First-principles data

Task: estimate the rev-vdW-DF2 result for CH3CH2I(ads) → CH3CHI(ads) + H(ads) on Ir(111) at an I precoverage of 4.8 nm⁻² (1.03 nm² cell).
Answer: C-H distance in the transition state (breaking bond) 1.28 Å, magnitude of the transition state's imaginary frequency (rigid slab) 314 cm-1, net Bader charge on the adsorbate in the transition state 0.16 e and zero-point correction to the forward barrier -0.12 eV

Q: What does transition-state theory on RPBE with PBEsol's prefactor give for a single Cu adatom on Co(1 ML, pseudomorphic)/Rh(111) (remark: not checked against measurements; the added element's arrangement is assumed; only a scale, as the barrier is under 3 kT)?
A: The rate per path of hopping in the easiest direction (25 °C) is 1.5e+11 s⁻¹, the rate per path of hopping in the easiest direction (100 °C) is 2.6e+11 s⁻¹, the rate per path of hopping in the easiest direction (250 °C) is 5e+11 s⁻¹ and the rate per path of hopping in the easiest direction (400 °C) is 7.2e+11 s⁻¹.

Task: estimate the r2SCAN ΔSCF on r2SCAN+rVV10 geometries result for a C atom (bonded to 2 H, N and C) of intact adsorbed (3-dimethylaminopropyl)dimethylindium on clean Cu(111) surface (coverage 1.14 per nm²) (remark: not checked against measurements; partly dissociated, with a bond stretched by over 18%; at best metastable, as a reacted form is lower).
Answer: core-level C 1s binding-energy shift (relative to C bonded to 2 H, N and C in gaseous InMe2(dmp), after adding the adsorbate-free surface's work function) -1.23 eV, initial-state part of the C 1s shift (relative to C bonded to 2 H, N and C in gaseous InMe2(dmp), after adding the adsorbate-free surface's work function) 0.72 eV and final-state (screening) part of the C 1s shift (relative to C bonded to 2 H, N and C in gaseous InMe2(dmp), after adding the adsorbate-free surface's work function) -1.95 eV

Task: estimate the r2SCAN+rVV10 result for Zn/Hf co-substituted wurtzite AlN with cation-site fractions of 16.7% Zn and 16.7% Hf ((0001) film at -3% biaxial strain, one quasi-random Al32Zn8Hf8N48 cell, uniform polarization reversal through the layered hexagonal structure) (remark: this method missed its lab check; real films switch at far lower fields).
Answer: intrinsic coercive field from the path's steepest slope (forward) 44.7 MV/cm and intrinsic coercive field from the path's steepest slope (backward) 45.0 MV/cm

Q: What does RPBE//rev-vdW-DF2 give for the reaction Al(dmap)Cl* → Al(dmap)* + Cl* on Al/Cu-terminated θ-CuAl2(101) (dmap: 1-dimethylamino-2-propoxide)?
A: The activation barrier from the adsorbed reactant is 0.60 eV.

Task: estimate the RPBE on rescaled rev-vdW-DF2 geometries result for B penetration into Ru(10-11) (1.5 B atoms/nm², from its most stable site on the surface to that up to 2.15 Å deep) (remark: not checked against measurements).
Answer: overall barrier (without zero-point energy) 1.78 eV

Task: estimate the RPBE molecular dynamics result for one impact of a neutral 15 eV Ar atom on p(2×2)-reconstructed Si(100) (initially bare, buckled dimers) after an uptake of 13.5 F atoms nm⁻² (incident along the normal, aimed at a point 0.1 Å from the highest atom, which is F, on a line that passes 0.10 Å from F 1.0 Å above the top and 1.01 Å from Si 0.2 Å below the top, slab at 0 K) (remark: not checked against measurements; one trajectory, not a mean).
Answer: greatest depth of the Ar (below the host's highest atom, negative above it) -0.92 Å and greatest recoil energy of any of the slab's atoms 9.51 eV

Q: What does LAK on r2SCAN geometries give for an O atom (bonded to 1 In, 1 Ga and 2 Zn; 2.91 Å from the defect) at an O vacancy (charge +2; the missing O was bonded to 2 In and 1 Ga; nearest metals Ga at 2.3 Å, In at 2.5 Å, Zn at 2.6 Å, In at 2.9 Å and Zn at 3.2 Å) in a-InGaZnO4 obtained at a quenching rate of 3 K ps⁻¹ (remark: such values missed their lab check; a learned potential made the glass; includes a lasting rearrangement of the glass)?
A: The quadrupole coupling C_Q of ¹⁷O is 4.21 MHz.

Task: estimate the LAK on r2SCAN geometries result for a Zn atom (bonded to 4 O; 3.06 Å from the defect) at an O vacancy (charge 0; the missing O was bonded to 1 In, 2 Ga and 1 Zn; nearest metals In at 1.6 Å, Ga at 1.6 Å, Ga at 2.7 Å, Zn at 3.1 Å and Ga at 3.2 Å) in amorphous 3:2:1 indium-gallium-zinc oxide (remark: such values missed their lab check; a learned potential made the glass; the structure isn't a minimum in HSE06).
Answer: quadrupole coupling C_Q of ⁶⁷Zn 39.1 MHz

Q: What does harmonic transition-state theory on optB88-vdW//rev-vdW-DF2 give for the transfer of one hydrogen atom from Rh(CH2CHCH2)(CO)2* to the surface, leaving Rh(CH2CHCH)(CO)2*, on Al/Rh-terminated RhAl(110) with Rh preadsorbed at an areal density of 15.8 nm⁻² (1.01 nm² cell) (remark: the same calculation in rev-vdW-DF2 missed its lab check on clean surfaces' barriers; it may split as it lands; may be too fast, as any rise to the separated fragments isn't counted)?
A: The log10 of the forward rate constant in s⁻¹ (200 °C) is 10.9, the log10 of the forward rate constant in s⁻¹ (300 °C) is 11.3 and the log10 of the forward rate constant in s⁻¹ (400 °C) is 11.5.

Task: estimate the ωB97M-V/SMD//B3LYP-D4 result for the first intermediate in the aqueous cleavage of the Sn-O bond of Sn(OH)3-OSn(OH)2CH3 (a cluster model of a tin-oxo resist) by H2O2 (keeping its O-O bond) (3 further explicit waters, etchant at 1 mol/L, a path on which the metal first binds the new group; at this point: with the bond whole and a new group other than water on the metal).
Answer: Sn-O Wiberg bond order (bond to the leaving group) 0.40

Q: What does r²SCAN give for an O atom (bonded to 3 In at 2.04 to 2.10 Å) in amorphous oxide of In and Zn in the atomic ratio 1:2 (defect-free, quenched sample 5) (remark: such values missed their lab check; a learned potential made the glass; the sign means little, as η is near 1)?
A: The quadrupole coupling C_Q of ¹⁷O is 4.25 MHz and the field-gradient asymmetry η is 0.96.